| Compound | System | Theory | Result |
|---|---|---|---|
| gaseous AuMe(CO) | name: carbonyl(methyl)gold | ωB97M-V//ωB97X-D3(BJ) | E(cation, optimized) − E(cation, neutral geometry) -0.25 eV |
| gaseous InH | name: indium monohydride | ωB97M-V//ωB97X-D3(BJ) | E(cation, optimized) − E(cation, neutral geometry) 0.00 eV; anion relaxation energy (E_relaxed − E_neutral geometry) -0.01 eV |
| gaseous RuH(CO)3 | name: tricarbonylhydridoruthenium | ωB97M-V//ωB97X-D3(BJ) | E(cation, optimized) − E(cation, neutral geometry) -1.76 eV; anion relaxation energy (E_relaxed − E_neutral geometry) -0.29 eV |
| gaseous HNiPr2 | name: diisopropylamine | ωB97M-V//ωB97X-D3(BJ) | E(cation, optimized) − E(cation, neutral geometry) -0.66 eV |
| gaseous Co(OMe)2 | name: dimethoxocobalt | ωB97M-V//ωB97X-D3(BJ) | E(cation, optimized) − E(cation, neutral geometry) -0.28 eV; anion relaxation energy (E_relaxed − E_neutral geometry) -0.32 eV |
| gaseous PO2 | name: phosphorus dioxide | ωB97M-V//ωB97X-D3(BJ) | E(cation, optimized) − E(cation, neutral geometry) -0.89 eV; anion relaxation energy (E_relaxed − E_neutral geometry) -0.33 eV |
| gaseous SnH2(OMe) | name: dihydrido(methoxo)tin | ωB97M-V//ωB97X-D3(BJ) | E(cation, optimized) − E(cation, neutral geometry) -0.97 eV; anion relaxation energy (E_relaxed − E_neutral geometry) -0.68 eV |
| gaseous In(OMe) | name: methoxoindium | ωB97M-V//ωB97X-D3(BJ) | E(cation, optimized) − E(cation, neutral geometry) -0.43 eV |
| gaseous Hf(NEtMe)4 | name: tetrakis(ethylmethylamido)hafnium (TEMAH) | ωB97M-V//ωB97X-D3(BJ) | E(cation, optimized) − E(cation, neutral geometry) -0.60 eV |
| gaseous Ru(CO)4(N2) | name: tetracarbonyl(dinitrogen)ruthenium | ωB97M-V//ωB97X-D3(BJ) | E(cation, optimized) − E(cation, neutral geometry) -1.15 eV |
| gaseous RhCl(CO)2 | name: dicarbonylchlororhodium | ωB97M-V//ωB97X-D3(BJ) | E(cation, optimized) − E(cation, neutral geometry) -0.30 eV; anion relaxation energy (E_relaxed − E_neutral geometry) -0.44 eV |
| gaseous Ge(SiMe3)Cl3 | name: trichloro(trimethylsilyl)germane | ωB97M-V//ωB97X-D3(BJ) | E(cation, optimized) − E(cation, neutral geometry) -0.76 eV |
| gaseous SnHBr | name: bromohydridotin | ωB97M-V//ωB97X-D3(BJ) | E(cation, optimized) − E(cation, neutral geometry) -0.21 eV; anion relaxation energy (E_relaxed − E_neutral geometry) -0.14 eV |
| gaseous GeCl3(NSi2H6) | name: trichloro(disilylamino)germane | ωB97M-V//ωB97X-D3(BJ) | E(cation, optimized) − E(cation, neutral geometry) -0.62 eV; anion relaxation energy (E_relaxed − E_neutral geometry) -1.56 eV |
| gaseous Si(O)Me2 | name: dimethyloxosilicon | ωB97M-V//ωB97X-D3(BJ) | E(cation, optimized) − E(cation, neutral geometry) -0.38 eV |
| gaseous Pt(OAc)2 | name: bis(acetato)platinum | ωB97M-V//ωB97X-D3(BJ) | E(cation, optimized) − E(cation, neutral geometry) -0.23 eV |